Simulation summary

[HSE06@PBE] Al3Ga2InAs6 (space group Cm, #8), (001) in-plane biaxial strain of -1%: calculated smallest direct gap = 1.408 eV
[r²SCAN] cubic perovskite caesium magnesium fluoride, ε_[111] = +3%, uniaxial: calculated smallest direct gap = 7.827 eV